Computed values

Compound, Symmetry, Functional, Result
epsilon-Cu3Sn, #63, DFT-r2SCAN, average self-force constant of Cu 74 N/m; average self-force constant of Sn 129 N/m
CdS, P63mc, r2SCAN+rVV10, average self-force constant of Cd 98 N/m; average self-force constant of S 129 N/m
Na2PtSe2, #36, DFT-r2SCAN, average self-force constant of Na 28 N/m; average self-force constant of Pt 204 N/m; average self-force constant of Se 123 N/m
Na2U2SiO8F2, #141, DFT-r2SCAN, average self-force constant of Na 33 N/m; average self-force constant of U 757 N/m; average self-force constant of Si 722 N/m; average self-force constant of O 258 N/m; average self-force constant of F 90 N/m
rhombohedral perovskite BiAlO3, -, DFT-r2SCAN, average self-force constant of Bi 193 N/m; average self-force constant of Al 280 N/m; average self-force constant of O 199 N/m
Ba7CaIr2O12, #155, DFT-r2SCAN, average self-force constant of Ba 104 N/m; average self-force constant of Ca 140 N/m; average self-force constant of Ir 512 N/m; average self-force constant of O 124 N/m
Pr2Zn6Ge3, #189, DFT-r2SCAN, average self-force constant of Pr 108 N/m; average self-force constant of Zn 79 N/m; average self-force constant of Ge 133 N/m
Cs2KAgF6, #225, DFT-r2SCAN, average self-force constant of Cs 26 N/m; average self-force constant of K 68 N/m; average self-force constant of Ag 377 N/m; average self-force constant of F 77 N/m
ZnSnSbAs, #9, r2SCAN+rVV10, average self-force constant of Zn 97 N/m; average self-force constant of Sn 152 N/m; average self-force constant of Sb 139 N/m; average self-force constant of As 149 N/m
Sr3CaS4, #123, r2SCAN+rVV10, average self-force constant of Sr 95 N/m; average self-force constant of Ca 66 N/m; average self-force constant of S 84 N/m
γ-molybdenum monocarbide, #187, DFT-r2SCAN, average self-force constant of Mo 473 N/m; average self-force constant of C 255 N/m
Ir3Ge7, #229, DFT-r2SCAN, average self-force constant of Ir 259 N/m; average self-force constant of Ge 151 N/m
CaNiP4O12, #15, r2SCAN+U, average self-force constant of Ca 151 N/m; average self-force constant of Ni 184 N/m; average self-force constant of P 1039 N/m; average self-force constant of O 395 N/m
Co3MnO8, #186, r2SCAN+U, average self-force constant of Co 530 N/m; average self-force constant of Mn 385 N/m; average self-force constant of O 262 N/m
Sr3CaSn4O12, #6, DFT-r2SCAN, average self-force constant of Sr 126 N/m; average self-force constant of Ca 97 N/m; average self-force constant of Sn 425 N/m; average self-force constant of O 185 N/m
Ca3RuO6, #148, DFT-r2SCAN, average self-force constant of Ca 134 N/m; average self-force constant of Ru 580 N/m; average self-force constant of O 167 N/m
BaAg, #62, DFT-r2SCAN, average self-force constant of Ba 37 N/m; average self-force constant of Ag 31 N/m
Mg2Ga2SeS4, #164, r2SCAN+rVV10, average self-force constant of Mg 92 N/m; average self-force constant of Ga 175 N/m; average self-force constant of Se 105 N/m; average self-force constant of S 141 N/m
NiMnO2(OH), #36, r2SCAN+U, average self-force constant of Ni 221 N/m; average self-force constant of Mn 329 N/m; average self-force constant of O 263 N/m; average self-force constant of H 208 N/m
MnCoRhGa, #216, DFT-r2SCAN, average self-force constant of Mn 164 N/m; average self-force constant of Co 130 N/m; average self-force constant of Rh 183 N/m; average self-force constant of Ga 143 N/m
Ga4GeSb2Se, #121, r2SCAN+rVV10, average self-force constant of Ga 129 N/m; average self-force constant of Ge 169 N/m; average self-force constant of Sb 166 N/m; average self-force constant of Se 101 N/m
α-lanthanum metaborate, -, DFT-r2SCAN, average self-force constant of La 201 N/m; average self-force constant of B 580 N/m; average self-force constant of O 381 N/m
Ba3Se4I2, C2/c, r2SCAN+rVV10, average self-force constant of Ba 66 N/m; average self-force constant of Se 96 N/m; average self-force constant of I 32 N/m
Li2PdH2, I4/mmm, DFT-r2SCAN, average self-force constant of Li 43 N/m; average self-force constant of Pd 163 N/m; average self-force constant of H 70 N/m